Task: estimate the DFT-PBEsol result for monoclinic In3GaAlP5 [Cm] (under an applied pressure of 4 GPa) (remark: without LO-TO splitting).
Answer: top optical phonon 449 cm⁻¹

Q: What does DFT (r2SCAN) give for PtRhCu6 [P4/mmm]?
A: The energy of formation is -0.06 eV per atom.

Task: estimate the DFT (r2SCAN) result for monoclinic RbAg2AuS2 [C2/m].
Answer: static permittivity 7.8

Q: What does DFT-PBEsol give for LuZr3N4 [Pm-3m]?
A: The resistivity at 300 K is 12.1 μΩ cm.